Computed values

nitrogen vacancy near the Si3N4/GaN(1-100) interface, GaN side of interface 2, depth 3.4 Å, 4 Ga first neighbours by DFT-HSE06 (remark: one site in one model; this method missed its lab check) => transition level above valence band of amorphous Si3N4 (0/-1) 1.98 eV, transition level below conduction band of amorphous Si3N4 (0/-1) 2.47 eV
4H-SiC [P63mc], P on C's site next to Si on C's site, 4H polytype, charge +1, Cs symmetry, local vibrational mode: the 2nd highest of 3, in a phonon gap by PBEsol at r2SCAN's lattice (remark: its lab check passed, but had no case like this) => harmonic wavenumber 658 cm-1
the second intermediate in the aqueous cleavage of the Si-O bond of SiF3-OSn(OH)3 (a cluster model of a silicate of Sn) by HF, 3 further explicit waters, etchant at 1 mol/L, associative path; at this point: adduct by B3LYP-D4/C-PCM => Si-O distance (bond to the leaving group) 1.698 Å
β-Si3N4, complex formed by a C dopant on a Si site and a Hf dopant on a Si site (CSi–HfSi), charge +1, spin 1/2, about C1 symmetry, nucleus: Hf with 5 N at 1.99 to 2.78 Å, part of the defect, 3.22 Å from the atom with the most spin by r2SCAN on HSE06 geometries => net spin on the atom (in its Voronoi cell) -0.004 electrons
α-cristobalite SiO2(101) with 4.9 ≡Si-OH per nm² (one OH per surface Si bearing it), etch step (*NH)(*O)2SiF + HF(g) + NH3(g) → (*O)2SiF2···*NH2 + NH3(g) (HF adding across the Si-N back bond, with NH3 as the proton's relay; NH in place of one of the site's O neighbours), 1.63 nm² surface cell by transition-state theory on HSE06-D3(BJ)//r2SCAN+rVV10 (remark: r2SCAN+rVV10 missed its lab check on barriers; a higher saddle may lie on the way; the products lie above the transition state; the saddle covers only a later part of the step) => log10 of the rate constant of crossing the barrier in s⁻¹ (from the adsorbed state, 25 °C) 2.6, log10 of the rate constant of crossing the barrier in s⁻¹ (from the adsorbed state, 250 °C) 6.9, log10 of the rate constant of crossing the barrier in s⁻¹ (from the adsorbed state, 600 °C) 9.2
amorphous InGaZnO4 with 6.9 OH per nm², band of the Ga-O stretch of O bonded to Ga and Mo (mixed with the Mo-O stretch of O bonded to Ga and Mo; one mode per cell) at the reacting site after the step O-H* + MoO2Cl2 → O-MoO2Cl* + HCl, 1.2 nm² cell by DFT-PBEsol (remark: one small patch, and a learned potential made the glass; the product may have lower forms) => mean length of the stretching bonds 1.829 Å
an SnS-type monolayer of SiGeSeTe (Si and Te above, Ge and Se below), in a form that is relaxed from a start with the two planes slid opposite ways, and the metals close together between the chalcogens, on the polar form's lattice by DFT-r2SCAN (remark: not checked against measurements; the gap closes away from the polar form, so it's sensitive to the k-mesh) => energy relative to the polar form -372.29 meV per 4-atom cell
In-Ga-O in the amorphous phase (In:Ga at. ratio 1:5), In atom (bonded to 6 O; 3.99 Å from the defect) at an O vacancy (charge +2; the missing O was bonded to 3 Ga; nearest metals Ga at 1.7 Å, Ga at 2.1 Å, Ga at 2.2 Å, Ga at 2.5 Å and Ga at 3.3 Å) by LAK on r2SCAN geometries (remark: such values missed their lab check, which had only other elements; a learned potential made the glass) => quadrupole coupling C_Q of ¹¹⁵In -235 MHz
zinc-blende InP, complex formed by a N dopant on a P site and a P vacancy defect (NP–VP), charge 0, spin 1/2, about C1 symmetry, nucleus: In with 1 N at 2.23 Å and 3 P at 2.58 to 2.59 Å, 3.72 Å from the atom with the most spin by r2SCAN on HSE06 geometries (remark: this charge is never the stable one) => net spin on the atom (in its Voronoi cell) 0.017 electrons
In-Ga-Zn oxide (amorphous, 4:1:1 metal atomic ratio), O atom (bonded to 1 In and 2 Zn; 3.32 Å from the defect) at interstitial H (charge +1; as a hydroxyl; nearest metals Ga at 2.7 Å, Ga at 2.7 Å, In at 2.8 Å, In at 2.8 Å and In at 3.0 Å) by LAK on r2SCAN geometries (remark: such values missed their lab check; a learned potential made the glass) => quadrupole coupling C_Q of ¹⁷O 5.00 MHz
clean AlN(0001)-(2×2) surface with Al adatoms, reaction NH2N(CH3)2(g) → NH2* + N(CH3)2* (dissociative adsorption; NH2 goes to the Al rest atom and N(CH3)2 to the Al adatom) at an adatom and the nearest rest atom (bare Al and bare Al), 1.00 nm² supercell by rev-vdW-DF2//r2SCAN+rVV10 (remark: not checked against measurements) => adsorption energy before reaction (negative if bound) -1.66 eV, reaction energy (from the separated reactants to the product) -4.38 eV
H_O (one H on an O site) in amorphous SnO2, site-averaged, Fermi level at the conduction band minimum (n-type limit), ½O2 and ½H2 references by DD-PBE0 (remark: a learned potential made the glass; not checked against measurements; some of its traps are shallow in r2SCAN, and may ionise in a larger cell; at some sites another trap is over 1 eV lower) => formation energy (charge -1) 3.92 eV
reaction Ru(dmpd)2* → Ru(CH3C(CH)CHC(CH2)CH3)(dmpd)* + H* on Ru(0001) precovered with 10.1 H per nm², 1.59 nm² cell, dmpd: 2,4-dimethylpentadienyl by harmonic transition-state theory on RPBE//rev-vdW-DF2 (remark: the search may have missed a lower arrangement of the layer; any barrier to entering the layer is left out; may be too fast, as any rise to the separated fragments isn't counted) => log10 of the reaction probability per collision from the gas (300 °C, if the layer doesn't block it) -18.0
In-Ga-Zn oxide (amorphous, 2:3:1 metal atomic ratio), O atom (bonded to 1 In and 2 Ga; 3.58 Å from the defect) at an O vacancy holding one H (charge -1; as H on metal; the missing O was bonded to 1 In and 2 Ga; nearest metals In at 1.8 Å, Ga at 1.8 Å, Ga at 2.4 Å, Zn at 2.8 Å and In at 2.9 Å) by DFT-r2SCAN (remark: not checked against measurements; a learned potential made the glass; metals trap two of the electrons, and in HSE06 such forms are almost never as stable as charge +1; without the cell's charged background, about 0.2 eV higher per unit of positive charge; with the core hole its sign may differ) => initial-state O 1s binding-energy shift (relative to its element's mean in the defect-free film) -0.55 eV, initial-state O 1s binding-energy shift (relative to the same atom without the defect) 0.03 eV
(001)-oriented polar orthorhombic ZrO2 (space group Pca2_1) between short-circuited (110)-oriented molybdenum electrodes, 8 cation planes thick, bcc Mo strained to fit the film, abrupt single-domain model, polarization counted from cubic fluorite, with 1/2 O removed and 1/2 N added for each outermost cation at its top interface by TASK on r2SCAN+rVV10 geometries (remark: not checked against measurements; such voltages were far off in lab checks, mostly with the wrong sign) => built-in voltage (top electron barrier minus bottom, at zero displacement field) -0.51 V
a-HfO2 with F coverage of 6.7 nm⁻², C atom (bonded to 3 H and Si; one of 3 alike) of intact adsorbed SiHMe3, adsorbed at an areal density of 0.84/nm² by HSE06 ΔSCF on r2SCAN+rVV10 geometries (remark: its lab check passed, but had no case like this; one small patch, and a learned potential made the glass; the surface is metastable, as it has a lower form) => core-level C 1s binding energy (from the vacuum level of the adsorbate-free surface, calibrated to one measured line) 289.93 eV